DFT results

With r2SCAN+rVV10, we obtain for Zr₄GaP [P4/mcc, no. 124] a formation energy of -0.88 eV/atom. Calculations on Mg₅ZnO₆ [C2/m, no. 12] with r²SCAN yield a formation energy of -2.73 eV/atom. Calculations on Sm₃AgSiS₇ [P6₃, no. 173] with HSE yield a formation energy of -1.69 eV/atom. Calculations on V₃Sb₄ [C2/m, no. 12] with r²SCAN yield a formation energy of -0.25 eV/atom. Calculations on Sr2LaTa3O11 [Immm] with HSE yield a formation energy of -3.21 eV/atom. Calculations on TbNi₂P₂ [I4/mmm, no. 139] with r²SCAN yield a formation energy of -1.11 eV/atom. Calculations on Y₄BSe₃ [R3̄m, no. 166] with r²SCAN yield a formation energy of -1.60 eV/atom. Calculations on Ti3VO8 [C222] with r2SCAN+U+rVV10 yield a formation energy of -2.98 eV/atom. With r²SCAN, we obtain for Sr₂CuSn₆ [Amm2, no. 38] a formation energy of -0.37 eV/atom. Calculations on La3SnO6 [R-3] with r2SCAN+rVV10 yield a formation energy of -3.17 eV/atom. With r²SCAN, we obtain for MoCoP₂ [P6₃/mmc, no. 194] a formation energy of -0.62 eV/atom. With r²SCAN, we obtain for Cu₂BeSiTe₄ [I4̄2m, no. 121] a formation energy of -0.18 eV/atom.